Relaxed structures from a DFT study of an adlayer of Me-amd on Al-terminated Ni2Al3(10-11)

They can include metastable forms and reference structures, such as a clean host or a free molecule. Learned potentials proposed many of the starting structures, and made any amorphous part.

A slab (Al96C12H27N6Ni48), relaxed in rev-vdW-DF2 with the first 80 atoms held:
189
Lattice="14.4624 0 0 -5.5086 13.3723 0 0 0 27.5" pbc="T T F"
Al 3.022 0.398 6
Al 11.372 2.069 6
Al 5.26 3.741 6
Al -0.852 5.412 6
Al 7.498 7.084 6
Al 1.386 8.755 6
Al 9.737 10.427 6
Al 3.625 12.099 6
Al 5.679 1.039 6.108
Al 8.526 1.554 6.054
Al -0.432 2.711 6.108
Al 2.414 3.226 6.054
Al 7.918 4.382 6.108
Al 10.764 4.897 6.054
Al 1.806 6.054 6.108
Al 4.652 6.569 6.054
Al 10.156 7.725 6.108
Al -1.46 8.24 6.054
Al 4.044 9.397 6.108
Al 6.891 9.912 6.054
Al -2.068 11.068 6.108
Al 0.779 11.583 6.054
Al 6.283 12.74 6.108
Al -5.333 13.255 6.054
Ni 1.365 1.507 7.418
Ni 9.716 3.178 7.418
Ni 3.604 4.85 7.418
Ni -2.508 6.521 7.418
Ni 5.842 8.193 7.418
Ni -0.27 9.864 7.418
Ni 8.081 11.536 7.418
Ni 1.969 13.207 7.418
Ni 10.133 0.478 7.528
Ni 4.022 2.149 7.528
Ni 12.372 3.821 7.528
Ni 6.26 5.492 7.528
Ni 0.148 7.164 7.528
Ni 8.498 8.835 7.528
Ni 2.386 10.507 7.528
Ni -3.725 12.178 7.528
Al 5.819 0.945 8.839
Al -0.292 2.617 8.839
Al 8.058 4.288 8.839
Al 1.946 5.96 8.839
Al 10.296 7.631 8.839
Al 4.184 9.303 8.839
Al -1.928 10.974 8.839
Al 6.423 12.646 8.839
Al 2.973 0.43 8.892
Al 8.477 1.587 8.946
Al 11.324 2.102 8.892
Al 2.365 3.258 8.946
Al 5.212 3.773 8.892
Al 10.716 4.929 8.946
Al -0.9 5.445 8.892
Al 4.604 6.601 8.946
Al 7.45 7.116 8.892
Al -1.508 8.273 8.946
Al 1.338 8.788 8.892
Al 6.843 9.944 8.946
Al 9.689 10.459 8.892
Al 0.73 11.616 8.946
Al 3.577 12.131 8.892
Al -5.381 13.287 8.946
Ni 10.275 0.383 10.257
Ni 4.163 2.054 10.257
Ni 12.514 3.726 10.257
Ni 6.402 5.397 10.257
Ni 0.29 7.069 10.257
Ni 8.64 8.74 10.257
Ni 2.529 10.412 10.257
Ni -3.583 12.083 10.257
Ni 12.932 1.025 10.366
Ni 6.82 2.696 10.366
Ni 0.708 4.368 10.366
Ni 9.058 6.04 10.366
Ni 2.946 7.711 10.366
Ni -3.166 9.383 10.366
Ni 5.185 11.054 10.366
Ni -0.927 12.726 10.366
Al 2.495 3.208 11.63
Al 10.815 4.834 11.636
Al 6.956 9.872 11.629
Al 0.835 11.53 11.64
Al 2.934 0.49 11.748
Al 5.814 0.949 11.71
Al 8.625 1.487 11.704
Al -0.296 2.633 11.697
Al -0.984 5.463 11.721
Al 4.745 6.498 11.701
Al 7.403 7.181 11.726
Al 10.285 7.636 11.707
Al -1.363 8.18 11.705
Al 4.172 9.302 11.697
Al 6.364 12.676 11.749
Al -5.246 13.193 11.667
Al 11.296 2.137 11.763
Al 5.161 3.78 11.756
Al 8.006 4.334 11.772
Al 1.88 5.994 11.771
Al 1.307 8.838 11.754
Al 9.639 10.469 11.765
Al -1.979 11.02 11.767
Al 3.513 12.144 11.755
Ni 13.096 0.918 13.176
Ni 7.008 2.615 13.207
Ni 3.082 7.575 13.207
Ni -2.999 9.303 13.208
Ni 5.373 10.922 13.214
Ni 1.266 1.586 13.277
Ni 9.637 3.187 13.265
Ni 0.929 4.247 13.253
Ni 3.564 4.938 13.256
Ni 9.249 5.885 13.253
Ni -2.607 6.617 13.296
Ni 5.706 8.243 13.296
Ni -0.373 9.881 13.257
Ni 8.003 11.583 13.252
Ni -0.74 12.583 13.264
Ni 1.878 13.29 13.314
Al 2.865 2.974 14.339
Al 11.191 4.621 14.337
Al -0.711 5.623 14.334
Al 7.353 6.868 14.341
Al 1.185 11.276 14.339
Al 2.948 0.285 14.412
Al 5.489 1.209 14.397
Al -0.63 2.858 14.401
Al 5.418 3.959 14.407
Al 9.94 7.852 14.399
Al 1.238 8.538 14.406
Al 3.805 9.525 14.39
Al 7.275 9.62 14.352
Al 3.725 12.226 14.42
Al 11.289 1.922 14.452
Al 9.823 10.536 14.452
Al -5.168 13.149 14.493
Al 6.32 12.712 14.554
Al 8.571 1.494 14.694
Al 8.085 4.305 14.715
Al 1.931 5.933 14.708
Al 4.697 6.57 14.716
Al -1.444 8.2 14.716
Al -1.949 11.015 14.682
N 8.286 1.741 16.615
N 8.468 4.064 16.622
N 2.273 5.698 16.622
N 4.343 6.767 16.631
N -1.81 8.454 16.624
N -1.648 10.779 16.602
H 0.441 4.685 16.72
H 8.66 6.147 16.739
H 5.974 8.072 16.716
H -0.994 12.766 16.685
H 2.117 13.132 16.723
H -1.991 6.372 16.754
C 8.455 2.893 17.275
C 3.326 6.193 17.286
C -1.784 9.627 17.271
C 8.028 0.529 17.398
C 1.25 4.994 17.397
C 8.739 5.273 17.401
C -2.038 7.246 17.419
C 5.348 7.494 17.41
C -1.373 11.995 17.372
H 9.76 5.275 17.822
H 8.946 0.114 17.851
H 1.644 4.076 17.869
H 11.427 7.243 17.893
H -2.279 12.408 17.852
H 6.02 6.819 17.97
H 4.889 8.208 18.113
H -0.6 11.831 18.141
H 7.279 0.701 18.188
H 8.02 5.411 18.227
H 0.804 5.629 18.182
H -1.276 7.112 18.206
C 8.63 2.89 18.775
C 3.342 6.1 18.793
C -1.919 9.633 18.775
H 9.426 3.585 19.071
H 3.07 5.086 19.116
H -2.728 8.959 19.087
H 8.887 1.899 19.156
H 4.32 6.341 19.215
H 2.599 6.787 19.231
H -2.139 10.628 19.167
H 7.705 3.224 19.277
H -0.994 9.269 19.253

A slab (Al96C12H27N6Ni48), relaxed in rev-vdW-DF2 with the first 80 atoms held:
189
Lattice="14.4624 0 0 -5.5086 13.3723 0 0 0 27.5" pbc="T T F"
Al 3.022 0.398 6
Al 11.372 2.069 6
Al 5.26 3.741 6
Al -0.852 5.412 6
Al 7.498 7.084 6
Al 1.386 8.755 6
Al 9.737 10.427 6
Al 3.625 12.099 6
Al 5.679 1.039 6.108
Al 8.526 1.554 6.054
Al -0.432 2.711 6.108
Al 2.414 3.226 6.054
Al 7.918 4.382 6.108
Al 10.764 4.897 6.054
Al 1.806 6.054 6.108
Al 4.652 6.569 6.054
Al 10.156 7.725 6.108
Al -1.46 8.24 6.054
Al 4.044 9.397 6.108
Al 6.891 9.912 6.054
Al -2.068 11.068 6.108
Al 0.779 11.583 6.054
Al 6.283 12.74 6.108
Al -5.333 13.255 6.054
Ni 1.365 1.507 7.418
Ni 9.716 3.178 7.418
Ni 3.604 4.85 7.418
Ni -2.508 6.521 7.418
Ni 5.842 8.193 7.418
Ni -0.27 9.864 7.418
Ni 8.081 11.536 7.418
Ni 1.969 13.207 7.418
Ni 10.133 0.478 7.528
Ni 4.022 2.149 7.528
Ni 12.372 3.821 7.528
Ni 6.26 5.492 7.528
Ni 0.148 7.164 7.528
Ni 8.498 8.835 7.528
Ni 2.386 10.507 7.528
Ni -3.725 12.178 7.528
Al 5.819 0.945 8.839
Al -0.292 2.617 8.839
Al 8.058 4.288 8.839
Al 1.946 5.96 8.839
Al 10.296 7.631 8.839
Al 4.184 9.303 8.839
Al -1.928 10.974 8.839
Al 6.423 12.646 8.839
Al 2.973 0.43 8.892
Al 8.477 1.587 8.946
Al 11.324 2.102 8.892
Al 2.365 3.258 8.946
Al 5.212 3.773 8.892
Al 10.716 4.929 8.946
Al -0.9 5.445 8.892
Al 4.604 6.601 8.946
Al 7.45 7.116 8.892
Al -1.508 8.273 8.946
Al 1.338 8.788 8.892
Al 6.843 9.944 8.946
Al 9.689 10.459 8.892
Al 0.73 11.616 8.946
Al 3.577 12.131 8.892
Al -5.381 13.287 8.946
Ni 10.275 0.383 10.257
Ni 4.163 2.054 10.257
Ni 12.514 3.726 10.257
Ni 6.402 5.397 10.257
Ni 0.29 7.069 10.257
Ni 8.64 8.74 10.257
Ni 2.529 10.412 10.257
Ni -3.583 12.083 10.257
Ni 12.932 1.025 10.366
Ni 6.82 2.696 10.366
Ni 0.708 4.368 10.366
Ni 9.058 6.04 10.366
Ni 2.946 7.711 10.366
Ni -3.166 9.383 10.366
Ni 5.185 11.054 10.366
Ni -0.927 12.726 10.366
Al 2.484 3.194 11.64
Al 10.812 4.829 11.63
Al 6.969 9.889 11.636
Al 0.84 11.538 11.629
Al 5.816 0.957 11.696
Al 8.626 1.496 11.701
Al -0.298 2.621 11.71
Al -0.97 5.458 11.748
Al 4.745 6.502 11.706
Al 7.401 7.187 11.721
Al 10.28 7.628 11.698
Al -1.369 8.184 11.667
Al 4.176 9.312 11.706
Al -1.978 11.017 11.749
Al 3.499 12.15 11.726
Al -5.234 13.188 11.704
Al 2.936 0.484 11.756
Al 11.298 2.146 11.756
Al 5.153 3.783 11.753
Al 8.001 4.337 11.771
Al 1.884 5.99 11.767
Al 1.31 8.83 11.765
Al 9.645 10.472 11.763
Al 6.361 12.677 11.772
Ni 13.078 0.881 13.206
Ni 6.996 2.622 13.207
Ni 3.083 7.587 13.208
Ni -3.005 9.271 13.177
Ni -0.734 12.602 13.214
Ni 1.254 1.559 13.313
Ni 9.618 3.181 13.256
Ni 0.911 4.249 13.264
Ni 3.548 4.939 13.257
Ni 9.254 5.88 13.254
Ni -2.619 6.583 13.277
Ni 5.715 8.248 13.296
Ni -0.343 9.919 13.252
Ni 5.4 10.936 13.252
Ni 8.043 11.606 13.265
Ni 1.87 13.314 13.295
Al 2.852 2.967 14.339
Al 11.167 4.576 14.34
Al 7.357 6.873 14.334
Al 7.308 9.622 14.337
Al 3.769 12.315 14.341
Al 2.942 0.256 14.42
Al 5.469 1.211 14.389
Al 11.23 1.84 14.407
Al -0.663 2.822 14.397
Al 5.404 3.961 14.406
Al -0.776 5.523 14.411
Al 9.944 7.852 14.401
Al 3.844 9.549 14.399
Al 1.194 11.339 14.352
Al -1.299 8.128 14.493
Al 1.318 8.635 14.452
Al 9.841 10.561 14.452
Al -2.028 11.044 14.554
Al 8.541 1.512 14.716
Al 8.076 4.312 14.707
Al 1.899 5.964 14.681
Al 4.695 6.569 14.717
Al 6.417 12.615 14.715
Al -5.262 13.236 14.695
N 14.37 0.038 16.615
N 8.218 1.764 16.63
N 8.417 4.085 16.622
N 2.229 5.779 16.602
N 4.319 6.812 16.625
N 6.784 12.356 16.622
H 1.486 1.406 16.72
H 0.639 4.42 16.686
H 8.654 6.165 16.722
H 4.933 11.381 16.738
H 2.126 13.129 16.712
H 6.177 7.767 16.756
C 8.356 2.923 17.286
C 3.242 6.344 17.271
C 7.859 12.817 17.275
C 7.925 0.557 17.408
C 0.928 0.744 17.397
C 1.207 5.065 17.373
C 8.673 5.299 17.399
C 5.349 7.482 17.42
C 5.77 11.645 17.4
H 0.481 5.748 17.849
H 6.158 10.702 17.826
H 1.66 0.055 17.855
H 9.668 5.285 17.877
H 4.974 8.408 17.891
H 8.803 0.194 17.973
H 7.087 0.709 18.106
H 1.651 4.415 18.143
H 0.481 1.373 18.183
H 7.911 5.469 18.179
H 5.76 6.829 18.209
H 5.364 12.258 18.224
C 8.436 2.943 18.794
C 3.183 6.471 18.775
C 7.925 12.663 18.776
H 9.262 3.587 19.124
H 3.5 7.476 19.084
H 7.59 11.662 19.074
H 8.59 1.948 19.216
H 7.51 3.361 19.224
H 2.177 6.299 19.165
H 8.937 12.81 19.16
H 12.767 0.016 19.272
H 3.869 5.754 19.256

A slab (Al96C12H27N6Ni48), relaxed in rev-vdW-DF2 with the first 80 atoms held:
189
Lattice="14.4624 0 0 -5.5086 13.3723 0 0 0 27.5" pbc="T T F"
Al 3.022 0.398 6
Al 11.372 2.069 6
Al 5.26 3.741 6
Al -0.852 5.412 6
Al 7.498 7.084 6
Al 1.386 8.755 6
Al 9.737 10.427 6
Al 3.625 12.099 6
Al 5.679 1.039 6.108
Al 8.526 1.554 6.054
Al -0.432 2.711 6.108
Al 2.414 3.226 6.054
Al 7.918 4.382 6.108
Al 10.764 4.897 6.054
Al 1.806 6.054 6.108
Al 4.652 6.569 6.054
Al 10.156 7.725 6.108
Al -1.46 8.24 6.054
Al 4.044 9.397 6.108
Al 6.891 9.912 6.054
Al -2.068 11.068 6.108
Al 0.779 11.583 6.054
Al 6.283 12.74 6.108
Al -5.333 13.255 6.054
Ni 1.365 1.507 7.418
Ni 9.716 3.178 7.418
Ni 3.604 4.85 7.418
Ni -2.508 6.521 7.418
Ni 5.842 8.193 7.418
Ni -0.27 9.864 7.418
Ni 8.081 11.536 7.418
Ni 1.969 13.207 7.418
Ni 10.133 0.478 7.528
Ni 4.022 2.149 7.528
Ni 12.372 3.821 7.528
Ni 6.26 5.492 7.528
Ni 0.148 7.164 7.528
Ni 8.498 8.835 7.528
Ni 2.386 10.507 7.528
Ni -3.725 12.178 7.528
Al 5.819 0.945 8.839
Al -0.292 2.617 8.839
Al 8.058 4.288 8.839
Al 1.946 5.96 8.839
Al 10.296 7.631 8.839
Al 4.184 9.303 8.839
Al -1.928 10.974 8.839
Al 6.423 12.646 8.839
Al 2.973 0.43 8.892
Al 8.477 1.587 8.946
Al 11.324 2.102 8.892
Al 2.365 3.258 8.946
Al 5.212 3.773 8.892
Al 10.716 4.929 8.946
Al -0.9 5.445 8.892
Al 4.604 6.601 8.946
Al 7.45 7.116 8.892
Al -1.508 8.273 8.946
Al 1.338 8.788 8.892
Al 6.843 9.944 8.946
Al 9.689 10.459 8.892
Al 0.73 11.616 8.946
Al 3.577 12.131 8.892
Al -5.381 13.287 8.946
Ni 10.275 0.383 10.257
Ni 4.163 2.054 10.257
Ni 12.514 3.726 10.257
Ni 6.402 5.397 10.257
Ni 0.29 7.069 10.257
Ni 8.64 8.74 10.257
Ni 2.529 10.412 10.257
Ni -3.583 12.083 10.257
Ni 12.932 1.025 10.366
Ni 6.82 2.696 10.366
Ni 0.708 4.368 10.366
Ni 9.058 6.04 10.366
Ni 2.946 7.711 10.366
Ni -3.166 9.383 10.366
Ni 5.185 11.054 10.366
Ni -0.927 12.726 10.366
Al 2.495 3.208 11.63
Al 10.816 4.834 11.636
Al 6.957 9.873 11.629
Al 0.835 11.531 11.639
Al 2.934 0.49 11.748
Al 5.813 0.95 11.711
Al 8.625 1.488 11.704
Al -0.295 2.633 11.697
Al -0.982 5.462 11.725
Al 4.744 6.498 11.701
Al 7.402 7.182 11.722
Al 10.285 7.636 11.706
Al -1.363 8.179 11.706
Al 4.172 9.302 11.697
Al 6.364 12.677 11.749
Al -5.246 13.193 11.667
Al 11.296 2.137 11.762
Al 5.161 3.78 11.756
Al 8.007 4.333 11.771
Al 1.879 5.994 11.771
Al 1.307 8.838 11.752
Al 9.639 10.469 11.765
Al -1.979 11.02 11.766
Al 3.512 12.144 11.755
Ni 13.096 0.917 13.176
Ni 7.008 2.616 13.207
Ni 3.082 7.575 13.208
Ni -2.999 9.303 13.208
Ni 5.372 10.923 13.214
Ni 1.266 1.586 13.277
Ni 9.637 3.186 13.266
Ni 0.929 4.247 13.255
Ni 3.563 4.938 13.255
Ni 9.251 5.884 13.252
Ni -2.606 6.617 13.296
Ni 5.706 8.243 13.294
Ni -0.374 9.882 13.256
Ni 8.002 11.582 13.253
Ni -0.741 12.584 13.263
Ni 1.878 13.291 13.314
Al 2.866 2.974 14.338
Al 11.191 4.62 14.337
Al -0.711 5.622 14.343
Al 7.354 6.867 14.332
Al 1.183 11.278 14.339
Al 2.948 0.285 14.412
Al 5.488 1.21 14.398
Al -0.633 2.857 14.399
Al 5.418 3.961 14.408
Al 9.94 7.851 14.398
Al 1.237 8.542 14.404
Al 3.808 9.524 14.391
Al 7.271 9.621 14.354
Al 3.725 12.226 14.419
Al 11.287 1.92 14.452
Al 9.821 10.534 14.452
Al -5.167 13.148 14.493
Al 6.32 12.711 14.554
Al 8.57 1.495 14.696
Al 8.085 4.305 14.713
Al 1.932 5.936 14.703
Al 4.7 6.571 14.719
Al -1.443 8.2 14.719
Al -1.95 11.016 14.679
N 8.277 1.741 16.617
N 8.444 4.066 16.623
N 2.271 5.742 16.62
N 4.343 6.807 16.631
N -1.834 8.457 16.623
N -1.655 10.781 16.6
H 0.659 4.408 16.69
H 8.625 6.15 16.737
H 6.186 7.793 16.749
H -0.973 12.758 16.688
H 2.135 13.123 16.718
H -2.03 6.377 16.756
C 8.424 2.897 17.277
C 3.284 6.313 17.285
C -1.813 9.631 17.269
C 8.021 0.528 17.398
C 1.266 5.003 17.388
C 8.678 5.28 17.406
C -2.099 7.255 17.413
C 5.365 7.499 17.418
C -1.376 11.995 17.371
H 11.347 7.26 17.847
H -2.285 12.424 17.832
H 8.936 0.129 17.872
H 9.681 5.288 17.871
H 0.573 5.668 17.932
H 4.978 8.423 17.882
H 1.727 4.302 18.103
H 7.254 0.691 18.172
H 7.924 5.422 18.199
H 5.79 6.859 18.209
H -1.372 7.121 18.233
H -0.62 11.822 18.154
C 8.56 2.897 18.781
C 3.245 6.418 18.79
C -1.984 9.64 18.769
H 9.333 3.609 19.099
H 3.52 7.433 19.108
H -2.816 8.985 19.06
H 8.827 1.911 19.17
H 3.973 5.729 19.248
H 2.256 6.19 19.197
H -2.191 10.641 19.155
H 7.616 3.212 19.257
H -1.08 9.256 19.271

A slab (Al96C16H36N8Ni48), relaxed in rev-vdW-DF2 with the first 80 atoms held:
204
Lattice="14.4624 0 0 -5.5086 13.3723 0 0 0 27.5" pbc="T T F"
Al 3.022 0.398 6
Al 11.372 2.069 6
Al 5.26 3.741 6
Al -0.852 5.412 6
Al 7.498 7.084 6
Al 1.386 8.755 6
Al 9.737 10.427 6
Al 3.625 12.099 6
Al 5.679 1.039 6.108
Al 8.526 1.554 6.054
Al -0.432 2.711 6.108
Al 2.414 3.226 6.054
Al 7.918 4.382 6.108
Al 10.764 4.897 6.054
Al 1.806 6.054 6.108
Al 4.652 6.569 6.054
Al 10.156 7.725 6.108
Al -1.46 8.24 6.054
Al 4.044 9.397 6.108
Al 6.891 9.912 6.054
Al -2.068 11.068 6.108
Al 0.779 11.583 6.054
Al 6.283 12.74 6.108
Al -5.333 13.255 6.054
Ni 1.365 1.507 7.418
Ni 9.716 3.178 7.418
Ni 3.604 4.85 7.418
Ni -2.508 6.521 7.418
Ni 5.842 8.193 7.418
Ni -0.27 9.864 7.418
Ni 8.081 11.536 7.418
Ni 1.969 13.207 7.418
Ni 10.133 0.478 7.528
Ni 4.022 2.149 7.528
Ni 12.372 3.821 7.528
Ni 6.26 5.492 7.528
Ni 0.148 7.164 7.528
Ni 8.498 8.835 7.528
Ni 2.386 10.507 7.528
Ni -3.725 12.178 7.528
Al 5.819 0.945 8.839
Al -0.292 2.617 8.839
Al 8.058 4.288 8.839
Al 1.946 5.96 8.839
Al 10.296 7.631 8.839
Al 4.184 9.303 8.839
Al -1.928 10.974 8.839
Al 6.423 12.646 8.839
Al 2.973 0.43 8.892
Al 8.477 1.587 8.946
Al 11.324 2.102 8.892
Al 2.365 3.258 8.946
Al 5.212 3.773 8.892
Al 10.716 4.929 8.946
Al -0.9 5.445 8.892
Al 4.604 6.601 8.946
Al 7.45 7.116 8.892
Al -1.508 8.273 8.946
Al 1.338 8.788 8.892
Al 6.843 9.944 8.946
Al 9.689 10.459 8.892
Al 0.73 11.616 8.946
Al 3.577 12.131 8.892
Al -5.381 13.287 8.946
Ni 10.275 0.383 10.257
Ni 4.163 2.054 10.257
Ni 12.514 3.726 10.257
Ni 6.402 5.397 10.257
Ni 0.29 7.069 10.257
Ni 8.64 8.74 10.257
Ni 2.529 10.412 10.257
Ni -3.583 12.083 10.257
Ni 12.932 1.025 10.366
Ni 6.82 2.696 10.366
Ni 0.708 4.368 10.366
Ni 9.058 6.04 10.366
Ni 2.946 7.711 10.366
Ni -3.166 9.383 10.366
Ni 5.185 11.054 10.366
Ni -0.927 12.726 10.366
Al 2.487 3.205 11.631
Al 10.812 4.837 11.632
Al 6.964 9.891 11.631
Al 0.826 11.523 11.632
Al 2.93 0.501 11.73
Al 5.814 0.948 11.7
Al 8.625 1.491 11.705
Al -0.297 2.62 11.7
Al -0.983 5.457 11.73
Al 4.748 6.501 11.705
Al 7.407 7.188 11.73
Al 10.291 7.634 11.7
Al -1.36 8.177 11.705
Al 4.18 9.307 11.7
Al 3.494 12.144 11.73
Al -5.237 13.187 11.705
Al 11.298 2.149 11.756
Al 5.158 3.779 11.756
Al 8.003 4.338 11.772
Al 1.879 5.992 11.772
Al 1.312 8.835 11.756
Al 9.635 10.465 11.756
Al -1.983 11.024 11.772
Al 6.356 12.678 11.772
Ni 13.072 0.891 13.204
Ni 6.997 2.617 13.204
Ni 3.087 7.578 13.204
Ni -2.989 9.303 13.204
Ni 1.24 1.568 13.298
Ni 9.622 3.19 13.255
Ni 0.921 4.244 13.253
Ni 3.557 4.932 13.255
Ni 9.254 5.89 13.253
Ni -2.612 6.614 13.298
Ni 5.717 8.254 13.298
Ni -0.364 9.876 13.255
Ni 5.398 10.931 13.253
Ni 8.034 11.618 13.255
Ni -0.732 12.576 13.253
Ni 1.865 13.3 13.298
Al 2.867 2.938 14.321
Al 11.203 4.588 14.321
Al 7.344 9.624 14.321
Al 1.218 11.274 14.321
Al 2.887 0.199 14.351
Al 5.446 1.209 14.379
Al 11.234 1.855 14.412
Al -0.679 2.862 14.378
Al 5.405 3.95 14.412
Al -0.719 5.613 14.35
Al 7.364 6.885 14.351
Al 9.923 7.895 14.379
Al 1.248 8.541 14.412
Al 3.798 9.549 14.378
Al 9.882 10.636 14.412
Al 3.758 12.299 14.35
Al 8.544 1.506 14.707
Al 8.078 4.316 14.705
Al 1.928 5.931 14.706
Al 4.704 6.57 14.706
Al -1.442 8.192 14.707
Al -1.908 11.002 14.705
Al 6.405 12.617 14.706
Al -5.281 13.257 14.706
N 14.328 0.091 16.622
N 8.216 1.761 16.623
N 8.453 4.077 16.617
N 2.293 5.672 16.617
N 4.342 6.777 16.622
N -1.769 8.447 16.624
N -1.532 10.764 16.617
N 6.769 12.36 16.617
H 1.464 1.435 16.696
H 0.502 4.589 16.71
H 8.777 6.145 16.709
H -2.388 6.453 16.697
H 5.937 8.125 16.695
H 4.978 11.277 16.71
H -1.206 12.831 16.709
H 2.085 13.14 16.696
C 8.379 2.916 17.281
C 3.339 6.184 17.28
C -1.606 9.602 17.281
C 7.816 12.871 17.28
C 7.9 0.558 17.396
C 0.855 0.845 17.395
C 1.3 4.925 17.388
C 8.764 5.28 17.388
C -2.083 7.244 17.397
C 5.33 7.533 17.395
C 5.776 11.614 17.388
C -1.22 11.966 17.388
H 1.732 4.023 17.857
H 9.76 5.223 17.863
H 6.208 10.712 17.859
H -0.224 11.908 17.863
H 1.547 0.189 17.955
H 8.77 0.174 17.96
H -1.213 6.862 17.961
H 6.024 6.878 17.954
H 7.065 0.726 18.097
H 0.379 1.548 18.1
H -2.92 7.41 18.097
H 4.853 8.234 18.1
H 0.83 5.537 18.179
H 8.016 5.484 18.175
H -1.969 12.172 18.174
H 5.306 12.226 18.178
C 8.483 2.935 18.787
C 3.364 6.08 18.786
C -1.501 9.622 18.787
C 7.84 12.767 18.787
H 9.364 3.513 19.099
H 3.141 5.051 19.101
H -0.615 10.194 19.097
H 7.624 11.736 19.1
H 12.57 0.036 19.232
H 8.566 1.933 19.214
H 7.602 3.429 19.23
H 4.332 6.362 19.208
H 2.59 6.727 19.233
H -1.426 8.62 19.215
H -2.377 10.124 19.23
H 8.805 13.055 19.209
